Task: estimate the PET-OMat-S (machine-learned potential) result for Ir8W (space group I4/mmm).
Answer: lowest optical phonon at the zone centre (negative if imaginary) 100.3 cm⁻¹

Q: What does GGA-PBEsol give for Hg2MgS3 (space group Cc)?
A: The lowest optical phonon at the zone centre (negative if imaginary) is 23.17 cm⁻¹.

Task: estimate the SevenNet-l3i5 (machine-learned potential) result for Al2CoSeO8 (space group Cmmm).
Answer: lowest optical phonon at the zone centre (negative if imaginary) 141.9 cm⁻¹

Task: estimate the MACE-MPA-0 (machine-learned potential) result for Ca2TiSnPN3 (space group Pm).
Answer: lowest optical phonon at the zone centre (negative if imaginary) 109.0 cm⁻¹

Q: What does rVV10 give for C10Br8N2 (space group P21/c) (at a pressure of 3 GPa)?
A: The lowest optical phonon at the zone centre (negative if imaginary) is 30.77 cm⁻¹.

Task: estimate the SevenNet-l3i5 (machine-learned potential) result for SnCdPb2Se4 (space group R-3m).
Answer: lowest optical phonon at the zone centre (negative if imaginary) 32.72 cm⁻¹

Task: estimate the PET-OMat-S (machine-learned potential) result for NiRh4 (space group R-3m).
Answer: lowest optical phonon at the zone centre (negative if imaginary) 77.35 cm⁻¹

Q: What does r²SCAN give for TiMg6O8 (space group Fm-3m) (-1% [001] uniaxial strain)?
A: The lowest optical phonon at the zone centre (negative if imaginary) is 194.8 cm⁻¹.

Task: estimate the GGA-PBEsol result for Hf2CBi (space group P63/mmc).
Answer: lowest optical phonon at the zone centre (negative if imaginary) 49.60 cm⁻¹

Task: estimate the DFT-LDA result for trigonal Se (space group P3221).
Answer: lowest optical phonon at the zone centre (negative if imaginary) 137.2 cm⁻¹

Q: What does MACE-MPA-0 (machine-learned potential) give for Ni6CrAs (space group P4/mmm)?
A: The lowest optical phonon at the zone centre (negative if imaginary) is 108.3 cm⁻¹.

Q: What does MACE-MPA-0 (machine-learned potential) give for Ba2PdF6 (space group I4/mmm) (remark: doubtful: it relaxed to a cell whose proportions differ from the given one's by over 8%)?
A: The lowest optical phonon at the zone centre (negative if imaginary) is 39.29 cm⁻¹.

Q: What does GGA-PBEsol give for ZrVNbSb (space group I4/mmm)?
A: The lowest optical phonon at the zone centre (negative if imaginary) is 83.61 cm⁻¹.

Task: estimate the r2SCAN+D3(BJ) result for BNH2 (space group P43212) (at a pressure of 1.5 GPa).
Answer: lowest optical phonon at the zone centre (negative if imaginary) 63.97 cm⁻¹

Q: What does PET-OMat-S+D3(BJ) (machine-learned potential) give for AsSeBr (space group P3m1)?
A: The lowest optical phonon at the zone centre (negative if imaginary) is 84.63 cm⁻¹.

Q: What does GGA-PBEsol give for In2CuNi (space group P-6m2)?
A: The lowest optical phonon at the zone centre (negative if imaginary) is 77.97 cm⁻¹.

Q: What does SevenNet-0 (machine-learned potential) give for Co7Ir (space group Fm-3m)?
A: The lowest optical phonon at the zone centre (negative if imaginary) is 83.74 cm⁻¹.

Q: What does GGA-PBEsol give for Bi2Tl2Ca (space group I4/mmm)?
A: The lowest optical phonon at the zone centre (negative if imaginary) is 16.66 cm⁻¹.

Task: estimate the r²SCAN result for Zr7W6O30 (space group P3) (on the lattice of Ti7W6O30).
Answer: lowest optical phonon at the zone centre (negative if imaginary) 46.23 cm⁻¹

Q: What does PET-OMat-S (machine-learned potential) give for Sn3GaIn4Zr8 (space group I4/mmm)?
A: The lowest optical phonon at the zone centre (negative if imaginary) is 62.69 cm⁻¹.

Task: estimate the PET-OMat-S (machine-learned potential) result for Dy2S2Te (space group I4/mmm).
Answer: lowest optical phonon at the zone centre (negative if imaginary) -48.49 cm⁻¹

Task: estimate the MACE-MPA-0 (machine-learned potential) result for InNi2 (space group C2/m).
Answer: lowest optical phonon at the zone centre (negative if imaginary) 93.78 cm⁻¹

Q: What does vdW-DF-cx give for Cl (space group Cmce) (at 1.5 GPa)?
A: The lowest optical phonon at the zone centre (negative if imaginary) is 18.76 cm⁻¹.

Task: estimate the PET-OMAD-S (machine-learned potential) result for Zn8Pt (space group I4/mmm).
Answer: lowest optical phonon at the zone centre (negative if imaginary) 78.30 cm⁻¹

Task: estimate the HSE result for CrMo3C2N2 (space group P3m1).
Answer: lowest optical phonon at the zone centre (negative if imaginary) 145.7 cm⁻¹

Task: estimate the GFN1-xTB (tight binding) result for SiC (space group P-3m1).
Answer: lowest optical phonon at the zone centre (negative if imaginary) 160.5 cm⁻¹

Task: estimate the SevenNet-0 (machine-learned potential) result for Al2Ni3Cr (space group Cmmm).
Answer: lowest optical phonon at the zone centre (negative if imaginary) -80.67 cm⁻¹

Q: What does PET-OMat-S (machine-learned potential) give for Ag4Cu4Ru (space group I4/mmm)?
A: The lowest optical phonon at the zone centre (negative if imaginary) is 69.32 cm⁻¹.

Q: What does MACE-MPA-0 (machine-learned potential) give for HfMo3Cr2N6 (space group P3m1)?
A: The lowest optical phonon at the zone centre (negative if imaginary) is 70.60 cm⁻¹.

Task: estimate the MACE-MPA-0 (machine-learned potential) result for FePbSi (space group Ima2) (remark: not the ground state).
Answer: lowest optical phonon at the zone centre (negative if imaginary) 60.81 cm⁻¹

Task: estimate the PET-MAD-S 1.6 (machine-learned potential) result for RhIn2 (space group Fm-3m).
Answer: lowest optical phonon at the zone centre (negative if imaginary) 143.7 cm⁻¹

Task: estimate the GGA-PBEsol result for SnAg4 (space group C2/m).
Answer: lowest optical phonon at the zone centre (negative if imaginary) 80.22 cm⁻¹